Computed values

Q: What does PBEsol give for antiperovskite Sr3SnO (uniaxial [001] strain of +1.6%)?
A: The V/N is 26.6 Å3/atom.